Simulation summary

formula, case, functional, remark, result
Ru(0001) with 1 ML of H in fcc sites, "C atom (in C3H7O; bonded to H, O and 2 C) of reacted acetone (turned into C3H7O (with H from the slab, on Ru)), coverage 0.99 × 10¹⁴ cm⁻²", PBEsol ΔSCF on r²SCAN+rVV10 geometries, not checked against measurements; other products may be lower, "core-level C 1s binding-energy shift (relative to C bonded to O and 2 C in gaseous acetone, after adding the adsorbate-free surface's work function) -2.51 eV"
O(2×1)/Mo(110) with threefold-hollow adsorption at θ_O = 0.5, "C atom (in C3H7Cl2Si; bonded to 2 H and 2 C) of reacted Si(nPr)Cl3 (split into C3H7Cl2Si (on O) and Cl (on Mo)), coverage 0.89 × 10¹⁴ cm⁻²", r²SCAN ΔSCF on r²SCAN+rVV10 geometries, not checked against measurements; other products may be lower, "core-level C 1s binding-energy shift (relative to C bonded to 2 H and 2 C in gaseous Si(nPr)Cl3, after adding the adsorbate-free surface's work function) -1.29 eV; initial-state part of the C 1s shift (relative to C bonded to 2 H and 2 C in gaseous Si(nPr)Cl3, after adding the adsorbate-free surface's work function) 0.63 eV; final-state (screening) part of the C 1s shift (relative to C bonded to 2 H and 2 C in gaseous Si(nPr)Cl3, after adding the adsorbate-free surface's work function) -1.92 eV"
α-cristobalite SiO2(101) with 4.9 single silanols per nm², "C atom (in C8H14HfNO; bonded to 3 H and O) of the adsorbed product of the step O-Hf(C5H5)(NMe2)2* + MeOH → O-Hf(C5H5)(NMe2)(OMe)* + HNMe2 (earlier: HfCp(NMe2)3 binds at O-H and loses NMe2 as HNMe2), coverage 0.61 per nm²", HSE06 ΔSCF on r²SCAN+rVV10 geometries, not checked against measurements; the product may have lower forms, C 1s XPS chemical shift from C bound to 3 H and one O in gaseous methanol -0.52 eV
"hydroxylated monoclinic HfO2(-111), with 2.3 terminal OH and 2.3 bridging OH per nm²", "C atom (bonded to 2 H, O and C; one of 4 alike) of intact adsorbed Si(OEt)4, coverage 0.76 per nm²", r²SCAN ΔSCF on r²SCAN+rVV10 geometries, not checked against measurements, "core-level C 1s binding-energy shift (relative to C bonded to 2 H, O and C in gaseous Si(OEt)4) -0.66 eV; initial-state part of the C 1s shift (relative to C bonded to 2 H, O and C in gaseous Si(OEt)4) 0.32 eV; final-state (screening) part of the C 1s shift (relative to C bonded to 2 H, O and C in gaseous Si(OEt)4) -0.98 eV"
hydroxylated wurtzite ZnO(0001) surface with 5.6 OH per nm² in bridge sites, "C atom (in C6H18N3Zr; bonded to 3 H and N; one of 6 alike) of the adsorbed product of the step O-H* + Zr(NMe2)4 → O-Zr(NMe2)3* + HNMe2, coverage 0.92 × 10¹⁴ cm⁻²", r²SCAN ΔSCF on r²SCAN+rVV10 geometries, not checked against measurements; the slab has an unscreened polarization field; the product may have lower forms, carbon 1s binding energy minus that of carbon bonded to 3 hydrogen atoms and one nitrogen atom in gaseous Zr(NMe2)4 -2.34 eV; C 1s initial-state CLS (vs. C bonded to 3 H and N in gas-phase TDMAZr) -1.09 eV; final-state (screening) part of the C 1s shift (relative to C bonded to 3 H and N in gaseous Zr(NMe2)4) -1.25 eV
"clean (010) face of orthorhombic NiSi (Pnma, shortest axis b)", "C atom (bonded to 2 H, N and C; one of 2 alike) of intact adsorbed HNEt2, coverage 0.89 × 10¹⁴ cm⁻²", PBEsol ΔSCF on r²SCAN+rVV10 geometries, "not checked against measurements; the thin slab distorts; the surface is metastable, as it has a lower form", "core-level C 1s binding-energy shift (relative to C bonded to 2 H, N and C in gaseous HNEt2, after adding the adsorbate-free surface's work function) -0.32 eV"
bare alpha-Al2O3 (0001), "C atom (bonded to 3 F and C) of intact adsorbed CF3COOH, coverage 0.73 × 10¹⁴ cm⁻²", HSE06 ΔSCF on r²SCAN+rVV10 geometries, "not checked against measurements; at best metastable, as a reacted form is lower; a bond of the surface opens; less sure, as electrons probably drifted into a level that the hole pulls down", ΔBE(C 1s) vs. C bonded to 3 F and C in CF3COOH(g) -1.47 eV
clean (100)-oriented TiN surface, "C atom (bonded to O and Ru, and to Ti of the surface) of intact adsorbed tricarbonyl(1,3-cyclohexadiene)ruthenium, coverage 0.86 × 10¹⁴ cm⁻²", RPBE ΔSCF on r²SCAN+rVV10 geometries, not checked against measurements, "core-level C 1s binding-energy shift (relative to C bonded to O and Ru in gaseous Ru(chd)(CO)3, after adding the adsorbate-free surface's work function) -5.29 eV"